Heusler Ni2MnGe (Fm-3m) / r2SCAN / Ni–Ge nearest-neighbor distance 2.50 Å / Ni–Mn nearest-neighbor distance 2.50 Å
CsCmS2 (R-3m) / r²SCAN+rVV10 / dNN(Cm–S) 2.82 Å / Cs–S nearest-neighbor distance 3.48 Å
Tl4ErY3S8 (R-3m) / r²SCAN+rVV10 / Er–S nearest-neighbor distance 2.72 Å / Y–S nearest-neighbor distance 2.74 Å / Tl–S nearest-neighbor distance 3.21 Å
C7H6N2S (P21/m) / r²SCAN+rVV10 / H–N nearest-neighbor distance 1.02 Å / C–H nearest-neighbor distance 1.08 Å / C–N nearest-neighbor distance 1.36 Å / C–S nearest-neighbor distance 1.69 Å
CaMg5Rh6 (Immm) / r2SCAN / Mg–Rh nearest-neighbor distance 2.65 Å / Ca–Rh nearest-neighbor distance 2.78 Å
Ta5Mo4Pt (P4/mmm) / r2SCAN / Ta–Mo nearest-neighbor distance 2.73 Å / Ta–Pt nearest-neighbor distance 2.82 Å
NaCuBr4 (P21/c) / r²SCAN+rVV10 / Cu–Br nearest-neighbor distance 2.33 Å / Na–Br nearest-neighbor distance 2.88 Å
Rh4AgZnGa2 (P4/mmm) / r2SCAN / Rh–Ga nearest-neighbor distance 2.58 Å / Rh–Zn nearest-neighbor distance 2.58 Å / Rh–Ag nearest-neighbor distance 2.67 Å
TaFeNiPt (Pmmm) / r2SCAN / Ni–Pt nearest-neighbor distance 2.64 Å / Ta–Fe nearest-neighbor distance 2.64 Å
LaY3 (P63/mmc) / r2SCAN / Y–Y nearest-neighbor distance 3.63 Å / La–Y nearest-neighbor distance 3.68 Å
Cs2ZrMo3O12 (C2/c) / r2SCAN / Mo–O nearest-neighbor distance 1.72 Å / Zr–O nearest-neighbor distance 2.07 Å / Cs–O nearest-neighbor distance 3.15 Å
SrF3 (P21/m) / r2SCAN / F–F nearest-neighbor distance 1.93 Å / Sr–F nearest-neighbor distance 2.44 Å